Simulation summary

At the r²SCAN+D3(BJ)-ATM+SOC level, tetragonal Al$_4$Ti (I4/m) shows a D(E) averaged from about 0.2 eV below to about 0.2 eV above E$_F$ of 0.600 states/eV per atom.

At the PBEsol+SOC level, trigonal ZrSn$_2$S$_3$Te$_3$ (P3m1) shows a D(E) averaged from about 0.2 eV below to about 0.2 eV above E$_F$ of 0.291 states/eV per atom.

At the DFT (PBEsol) level, monoclinic CoRu$_4$WTa$_2$ (C2/m) shows a D(E) averaged from about 0.2 eV below to about 0.2 eV above E$_F$ of 1.078 states/eV per atom.

At the hybrid DFT (HSE06) level, beta1-AlCu$_3$ (uniaxial [111] strain of +1%) shows a D(E) averaged from about 0.2 eV below to about 0.2 eV above E$_F$ of 0.212 states/eV per atom and an average Fermi velocity of 14.87 10⁵ m/s.

According to rSCAN, Co4PdRu3 (P-6m2) (remark: not the ground state) has a D(E) averaged from about 0.2 eV below to about 0.2 eV above E$_F$ of 0.892 states/eV per atom, a spin polarisation near the Fermi level of 10.90 % and a maximum local spin moment of 1.864 Bohr magnetons.

According to hybrid DFT (HSE06), tetragonal Ir$_2$NpSi$_2$ (P4/nmm) (+2.25% strain along [001], no Poisson relaxation) (remark: not the ground state) has a D(E) averaged from about 0.2 eV below to about 0.2 eV above E$_F$ of 0.516 states/eV per atom, a spin polarisation near the Fermi level of 15.96 %, a maximum local spin moment of 3.656 Bohr magnetons, an E$_{strained}$ − E$_{unstrained}$ of 7.677 meV per atom and a uniaxial stress (+ tensile, − compressive) of 6.364 GPa.

At the SCAN level, Sn5Pb3Si2 (Imm2) (-1.5% biaxial strain in the (010) plane) shows a D(E) averaged from about 0.2 eV below to about 0.2 eV above E$_F$ of 0.119 states/eV per atom, an E$_{strained}$ − E$_{unstrained}$ of 3.764 meV per atom and an average in-plane stress (σ$_{xx}$ + σ$_{yy}$)/2 (tensile > 0) of -1.176 GPa.

According to HISS, TiV4Mo (Cmmm) has a D(E) averaged from about 0.2 eV below to about 0.2 eV above E$_F$ of 0.722 states/eV per atom.

At the SOGGA11 level, tetragonal In$_3$Ni$_4$ (I4/mmm) (remark: doubtful) shows a D(E) averaged from about 0.2 eV below to about 0.2 eV above E$_F$ of 0.877 states/eV per atom.

According to DFT (r2SCAN), tetragonal In$_2$Ir$_2$Ca (I4/mmm) (initially I4/mmm) has a D(E) averaged from about 0.2 eV below to about 0.2 eV above E$_F$ of 0.414 states/eV per atom and a relative total energy (Fmmm phase taken as zero) of 1.78 meV per atom.

At the DFT (LDA) level, orthorhombic AgTi$_2$Zr$_2$ (Cmmm) shows a D(E) averaged from about 0.2 eV below to about 0.2 eV above E$_F$ of 1.164 states/eV per atom.

At the hybrid DFT (HSE06) level, monoclinic Al$_2$Ag$_4$Y$_3$ (C2/m) shows a D(E) averaged from about 0.2 eV below to about 0.2 eV above E$_F$ of 0.506 states/eV per atom.

According to BLYP, RuTi2O6 (P312) (+1.5% biaxial strain in the (0001) plane) has a D(E) averaged from about 0.2 eV below to about 0.2 eV above E$_F$ of 0.390 states/eV per atom, a spin polarisation near the Fermi level of -65.04 % and a maximum local spin moment of 1.184 Bohr magnetons.

At the AM05 level, hexagonal SnPdSc (P$\bar{6}$2m) (uniaxial [0001] strain of -2%) shows a D(E) averaged from about 0.2 eV below to about 0.2 eV above E$_F$ of 0.408 states/eV per atom.

At the r²SCAN+rVV10+SOC level, Mo6SnGe (P4/mmm) shows a D(E) averaged from about 0.2 eV below to about 0.2 eV above E$_F$ of 0.858 states/eV per atom.

At the DFT (r2SCAN) level, WTl2OF5 (I4mm) (remark: doubtful: the average over energy may be far from the value at the Fermi level itself, and can even change the other way) shows a D(E) averaged from about 0.2 eV below to about 0.2 eV above E$_F$ of 0.613 states/eV per atom.

At the r²SCAN+rVV10 level, MnVCl4I2 (C2/m) (remark: doubtful) shows a D(E) averaged from about 0.2 eV below to about 0.2 eV above E$_F$ of 0.437 states/eV per atom.

According to BEEF-vdW, La2HfRh4Pb3 (P-4m2) has a D(E) averaged from about 0.2 eV below to about 0.2 eV above E$_F$ of 0.709 states/eV per atom.

At the hybrid DFT (HSE06) level, cubic AlCr$_4$W (F$\bar{4}$3m) shows a D(E) averaged from about 0.2 eV below to about 0.2 eV above E$_F$ of 0.381 states/eV per atom.

At the optB88-vdW level, hexagonal AlNiPdZr (P$\bar{6}$m2) shows a D(E) averaged from about 0.2 eV below to about 0.2 eV above E$_F$ of 0.689 states/eV per atom.

At the DFT (PBEsol) level, Nb2TiWC4 (P3m1) shows a D(E) averaged from about 0.2 eV below to about 0.2 eV above E$_F$ of 0.550 states/eV per atom.

At the optB88-vdW level, SrMoAsO2 (P4/mmm) shows a D(E) averaged from about 0.2 eV below to about 0.2 eV above E$_F$ of 0.366 states/eV per atom.

At the DFT (r2SCAN) level, orthorhombic PdY$_3$ (Cmcm) (at 6 GPa) shows a D(E) averaged from about 0.2 eV below to about 0.2 eV above E$_F$ of 1.040 states/eV per atom.

According to optB88-vdW, tetragonal Ni$_4$BGe (P4/mmm) (at the lattice parameters of Ni$_4$BSi) has a D(E) averaged from about 0.2 eV below to about 0.2 eV above E$_F$ of 0.338 states/eV per atom.